DFT results

Task: estimate the r²SCAN result for a Ga atom (neighbours O at 1.83, 1.84 and 1.86 Å; H at 1.65 Å; nearest metal In at 3.06 Å; 1.65 Å from the defect) at an O vacancy holding two H (charge +1; as two H on metals; the missing O was bonded to 2 In, 1 Ga and 1 Zn; nearest metals Ga at 1.7 Å, Zn at 2.0 Å, In at 2.6 Å, In at 2.9 Å and Ga at 3.1 Å) in low-density amorphous InGaZnO4 (5.53 g/cm³) (remark: a learned potential made the glass; the structure isn't a minimum in HSE06; this form is never the stable one in HSE06).
Answer: s contribution to the local spin moment in the PAW sphere 0.003 electrons, p-orbital spin population in the atom's PAW sphere 0.004 electrons and local d spin magnetization in the PAW sphere 0.001 electrons